DFT results

1. wurtzite GaN with Ca on 8.33% of the cation sites and Hf on 8.33% of the cation sites, stress-free, one quasi-random Ga40Ca4Hf4N48 cell, single domain: r2SCAN+rVV10 (remark: not checked against measurements) elastic constant C11 299 GPa, elastic constant C12 134 GPa, elastic constant C13 110 GPa, elastic constant C33 299 GPa, elastic constant C44 80 GPa
2. wurtzite AlN with 33.3% Lu on the cation sublattice, (0001) monodomain film, in-plane biaxial strain 0%, a single quasi-random Al32Lu16N48 configuration: DFT-r2SCAN (remark: not checked against measurements) elastic constant C11 283 GPa, elastic constant C12 136 GPa, elastic constant C13 125 GPa, elastic constant C33 229 GPa, elastic constant C44 89 GPa
3. Ca and Hf co-doped wurtzite AlN (8.33% and 8.33% of cation sites, respectively), zero external stress, random alloy modelled by one Al40Ca4Hf4N48 SQS, no domain walls: DFT-PBEsol (remark: not checked against measurements) elastic constant C11 309 GPa, elastic constant C12 135 GPa, elastic constant C13 116 GPa, elastic constant C33 265 GPa, elastic constant C44 93 GPa
4. polar o-Hf0.5Zr0.5O2 with 9.38% of the cations replaced by Ba and 4.69% of the O sites left vacant as compensation, mechanically free, single Zr15Hf14Ba3O61 SQS, monodomain, long axis as 1, polarization as 3, sign of P taken from the fluorite reference: DFT (LDA) (remark: not checked against measurements; a more distorted form of the stress-free polar phase is lower) elastic constant C11 327 GPa, elastic constant C22 290 GPa, elastic constant C33 316 GPa, elastic constant C23 102 GPa, elastic constant C13 139 GPa, elastic constant C12 156 GPa